Calculated properties

Formula & Case & Theory & Signed vertical distance of Ru above the clean slab's top atoms [Å] & Ru displacement from the ideal lattice site [Å] & Shortest Ru–Ni distance [Å] & Shortest Ru–Si distance [Å] & net Bader charge of Ru [e] & Maximum host-atom displacement [Å] \\
\hline
Ru_Si defect 5.0 Å beneath the Ni/Si-terminated (010) surface of NiSi & shortest axis b, longest axis c & rev-vdW-DF2 & -4.80 & 0.41 & 2.41 & 2.43 & -0.23 & 0.51 \\